| Formula | Case | Theory | Remark | BE(Si 2p3/2) relative to E_vac of the surface prior to adsorption (single-line experimental calibration) [eV] | Si 2p3/2 BE shift from the substrate signal [eV] | Initial-state contribution to the Si 2p3/2 core-level shift relative to the substrate peak [eV] | Final-state contribution to the Si 2p3/2 core-level shift relative to the substrate peak [eV] |
|---|---|---|---|---|---|---|---|
| p(2×2) asymmetric-dimer reconstruction of clean Si(100) | surface Si atom (bonded to 3 Si, and to Mg of the adsorbate; level with the adsorbate-free surface's top heavy atom; one of 2 alike) beside intact adsorbed MgCp2, coverage 0.85 per nm² | r2SCAN ΔSCF on r2SCAN+rVV10 geometries | its lab check passed, but had no case like this; partly dissociated, with a bond stretched by over 18% | 103.81 | -0.43 | -0.36 | -0.07 |